{"formula": "film of NiAs2 on β-Ga2O3(-201)", "xc": "r2SCAN meta-GGA", "interface energy per unit area [J/m^2]": 1.94}
{"formula": "film of Ba on Si(001)", "xc": "r2SCAN meta-GGA", "interface energy per unit area [J/m^2]": -0.45}
{"formula": "Ni3Si on Si(111), with segregated H", "xc": "r2SCAN meta-GGA", "interface energy per unit area [J/m^2]": 0.56}
{"formula": "Nb2AlC on diamond(110)", "xc": "r2SCAN meta-GGA", "interface energy per unit area [J/m^2]": 2.38}
{"formula": "Au3In on AlGaN2(10-10)", "xc": "r2SCAN meta-GGA", "interface energy per unit area [J/m^2]": 1.39}
{"formula": "film of ScPd on diamond(111)", "xc": "r2SCAN meta-GGA", "interface energy per unit area [J/m^2]": 1.93}
{"formula": "TaB2 on F-terminated diamond(110)", "xc": "r2SCAN meta-GGA", "interface energy per unit area [J/m^2]": -3.02}
{"formula": "film of CoSi2 on Si(001), with Ir segregated at the interface", "xc": "r2SCAN meta-GGA", "interface energy per unit area [J/m^2]": 0.76}
{"formula": "film of HfZn2 on GaN(0001)", "xc": "r2SCAN meta-GGA", "interface energy per unit area [J/m^2]": 0.09}
{"formula": "ScRu on Ga2AsP(001)", "xc": "r2SCAN meta-GGA", "interface energy per unit area [J/m^2]": -0.39}
{"formula": "Os on 4H-SiC(000-1)", "xc": "r2SCAN meta-GGA", "interface energy per unit area [J/m^2]": 2.01}
{"formula": "film of Mg2Y on 4H-SiC(0001)", "xc": "r2SCAN meta-GGA", "interface energy per unit area [J/m^2]": 0.92}
{"formula": "film of LaPt5 on 6H-SiC(0001)", "xc": "r2SCAN meta-GGA", "interface energy per unit area [J/m^2]": 0.12}
{"formula": "Be on In2AsP(110)", "xc": "r2SCAN meta-GGA", "interface energy per unit area [J/m^2]": 1.58}
{"formula": "film of ScPt on AlN(0001)", "xc": "r2SCAN meta-GGA", "interface energy per unit area [J/m^2]": 1.79}
{"formula": "TaB2 on 3C-SiC(110)", "xc": "r2SCAN meta-GGA", "interface energy per unit area [J/m^2]": 2.18}